Calculations on the reaction Hf(NMe2)4 → C8H23HfN4* + H* (by C-H scission, on the surface's metal atoms; Hf(NMe2)4 = tetrakis(dimethylamido)hafnium) at a full inhibitor layer of aniline (bound by aniline → C6H6N* + ½ H2; 4.5 per nm²) on bare (100) face of TiN (1.78 nm² cell) with rev-vdW-DF2//r²SCAN+rVV10 (remark: not checked against measurements; from a constrained structure, not a true saddle) yield an energy of the transition state with respect to the separated reactants of 3.01 eV and a change in transition-state energy on inhibition, inhibited minus uninhibited, most favourable site on each surface of 4.52 eV.

With r²SCAN+rVV10, we obtain for a surface Si atom (bonded to 5 O; 2.0 Å below the adsorbate-free surface's top heavy atom) beside intact adsorbed BF3 on dried amorphous SiO2, with strained, exposed Si and 1.4 free OH per nm² (coverage 0.69 per nm²) (remark: one small patch, and a learned potential made the glass; the surface is metastable, as it has a lower form; at best metastable, as a reacted form is lower) a length of the shortest silicon–oxygen bond of 1.64 Å and a distance from Si to its farthest bonded O neighbor of 1.98 Å.

Calculations on an O vacancy in amorphous In-Ga-Zn oxide (In:Ga:Zn = 3:1:1) (mean over samples, Fermi level at the conduction band minimum, against ½O2) with r2SCAN (remark: a learned potential made the glass; not checked against measurements) yield a site-minimum formation energy, charge +2 of 1.48 eV and a site-minimum formation energy, charge 0 of 2.61 eV.

Calculations on gaseous ZnMe(SMe) (name: (methanethiolato)(methyl)zinc) with binary-encounter-Bethe (BEB) theory on Hartree-Fock orbitals with an ωB97M-V threshold (remark: not checked against measurements) yield a maximum total electron-impact ionization cross section of 12.6 Å² and an E(σ_max) for electron-impact ionization of 70 eV.

Calculations on the gas-phase reaction GeMe3(CH2tBu) → GeMe3 + CH2tBu with a collision-limit estimate on ωB97M-V//PBE0-D3(BJ) (remark: not checked against measurements) yield an upper-bound log10 k(p→∞) at 200 °C, with k in s⁻¹ of -15.4, an upper-bound log10 k(p→∞) at 300 °C, with k in s⁻¹ of -9.2 and an upper-bound log10 k(p→∞) at 400 °C, with k in s⁻¹ of -4.8.

Calculations on CH3NH2 adsorption on Si-terminated MnP-type RhSi(011), axes ordered b < a < c with detailed balance with unit sticking on optB88-vdW//rev-vdW-DF2 (remark: the same calculation in rev-vdW-DF2 missed its lab check on binding energies) yield a desorption rate constant at 200 °C, log10(k/s⁻¹) of 2.3, a desorption rate constant at 300 °C, log10(k/s⁻¹) of 4.7 and a desorption rate constant at 400 °C, log10(k/s⁻¹) of 6.4.

With rev-vdW-DF2, we obtain for the band of the torsion of OH bonded to Ga (mixed with the Ga-O stretch of OH2 bonded to Ga; the 3rd highest in wavenumber of 4 such; 2 modes per cell) on GaN(0001) with 0.75 ML OH and 0.25 ML H2O on the top-layer Ga atoms (1.0 nm² cell) (remark: not checked against measurements; the slab has an unscreened polarization field) an IR intensity per cell from the dynamic dipole normal to the surface of 0.9 km/mol.

With r2SCAN, we obtain for an O atom (bonded to 3 In and 1 Ga; 3.84 Å from the defect) at interstitial H (charge +1; as a hydroxyl; nearest metals In at 2.6 Å, In at 2.7 Å, Ga at 2.8 Å, In at 2.8 Å and Ga at 2.9 Å) in amorphous In-Ga mixed oxide with a molar In-to-Ga ratio of 1:1 (remark: such values missed their lab check; a learned potential made the glass) a ¹⁷O quadrupolar coupling constant C_Q of 2.41 MHz and an asymmetry parameter of the nuclear quadrupole interaction of 0.14.

Calculations on gaseous AlMe2F (name: fluorodimethylaluminium) with ωB97X-D3(BJ) yield a zero-point vibrational energy (ZPVE) of 2.006 eV.

Calculations on the gas-phase reaction CH3CH(CH3)NCHCHNC(CH2)CH3 → CH3C(CH2)NCHCHNC(CH3)CH3 + H with ωB97M-V//PBE0-D3(BJ) (remark: not checked against measurements) yield a ΔHr(T = 298 K) of 321.3 kJ/mol.

Calculations on an O atom (bonded to 4 In; 3.27 Å from the defect) at an O vacancy holding one H (charge +1; as H on metal; the missing O was bonded to 3 In; nearest metals In at 2.1 Å, In at 2.2 Å, In at 2.3 Å, In at 3.5 Å and In at 3.8 Å) in amorphous mixed oxide of indium, gallium and zinc in the atomic proportions 10:1:1 with r2SCAN (remark: such values missed their lab check; a learned potential made the glass) yield a ¹⁷O quadrupolar coupling constant C_Q of 3.17 MHz and an asymmetry parameter of the nuclear quadrupole interaction of 0.28.

Calculations on one P-for-Si substitution 5.6 Å deep in ZrSi2(021) with Si termination (axes c < a < b) with rev-vdW-DF2 (remark: this method missed its lab check on pure metals) yield a ΔE_sub (P from PH3(g) − 3/2 H2(g), Si to Si(s)) of -0.70 eV.